DFT results

hybrid DFT (HSE06) predicts that the (001) facet of nickel(II) metavanadate (NiV2O6) (space group C2/c) (8.0 Å thick) has a largest local magnetic moment (spin contribution) of 1.749 Bohr magnetons.
r2SCAN+D3(BJ)-ATM+SOC gives a neutral As-on-P antisite in Ga4P2AsSb (space group P-4m2) (32-atom cell, from the pure elements) (remark: doubtful: it includes the strain energy of another functional's geometry) an E_f of 0.04 eV.
r2SCAN+D3(BJ)+SOC predicts that the strontium indium nitride SrIn2N2 (space group P63/mmc) has a harmonic mean of the directional hole effective masses of 0.224 mₑ.
PET-OMAD-S (machine-learned potential) predicts that aluminum replacing zinc (Al_Zn) (4-fold site) in Sr2Pt4Zn3Ga intermetallic (space group C222) (1 out of 9) has a substitution energy of -0.71 eV.
DFT (r2SCAN) predicts that a thin (110)-oriented layer of Pt4Pd5Zn4 intermetallic (approximately 14 Å thick, indexed in the ordered unit cell, with Au on the outermost Pt sites) has a DOS near EF (about ±0.2 eV) of 0.454 states/eV per atom.
DFT (LDA) gives HfZrSSe3 (space group Cm) a harmonic mean of the directional hole effective masses of 0.248 mₑ.
LC-ωPBE gives a neutral tellurium monovacancy (V_Te) (site 5 of 5) in Zn6SeTe5 (space group Cm) (supercell of 36 atoms) a calculated largest gap near EF of 6.657 eV and a calculated energy separation between the highest filled and lowest empty states of 6.657 eV.
PBEsol+DMFT predicts that VCrMnGe (space group F-43m) has a largest long-lived d-shell local moment in the paramagnetic state of 0.806 Bohr magnetons, an instantaneous d-shell moment (maximum over sites) of 2.135 Bohr magnetons and a m*/m_band of 1.813.
MACE-MPA-0 (machine-learned potential) predicts that Ti2Ni5Pd intermetallic (space group I4/mmm) has a compression modulus of 189 GPa.
DFT (LDA) predicts that Au substituting for Al in rhombohedral BiAlO3 (space group R3c) (1 in 8) has a calculated largest gap near EF of 1.251 eV and a calculated energy separation between the highest filled and lowest empty states of 0.487 eV.
DFT (PBEsol) gives ordered Mg0.5Cd0.5S0.5Te0.375Se0.125 (space group I4/mmm) (remark: doubtful: the cell and its end members may not have kept one structure) a mixing energy relative to MgCdSSe and MgCdSTe in the P4/mmm structure of 6.100 meV atom⁻¹.
HSE12s predicts that a (110) film of NiFe (about 10 Å thick ({110} on the underlying cubic axes), with Mn for the outermost Fe) has a work function φ of 3.70 eV.
hybrid DFT (HSE06) gives a neutral antimony monovacancy (V_Sb) (site 1 of 4) in CdIn4Sb4Se (space group Cm) (supercell of 30 atoms) a calculated energy separation between the highest filled and lowest empty states of 0.000 eV.
DFT (PBEsol) predicts that TaNb2Si6 (space group C222) has a volume per atom of 14.4 Å³/atom.
DFT (PBEsol) predicts that a neutral scandium monovacancy (V_Sc) in magnesium scandium tantalum oxide Mg2ScTaO6 (space group R3) (40-atom simulation cell, with respect to the elemental phases) has an E_f of 13.57 eV.
PET-MAD-S 1.6 (machine-learned potential) predicts that Ga substituting for Pt in Pt2NiAl3 (space group P-4m2) (1 in 8) has a substitution energy of 1.77 eV.